Computed values

1. MgZnO2 (Pmc2₁) containing 6.6×10²⁰ cm⁻³ In dopants on Zn sites (In occupancy of 3.12% of the Zn sites), ordered alloy, periodic array of neutral dopants, at the undoped r2SCAN lattice, no spin-orbit coupling: LAK on r2SCAN geometries (remark: the same calculation in HSE06 missed its lab check) ΔEBM (pristine host, rigid-band model, equal electron density) 0.746 eV, rigid-band conductivity effective mass of the pure host at the same free-electron density 0.441 m0, unscreened plasma energy of the undoped host in the rigid-band approximation at the same electron concentration 1.44 eV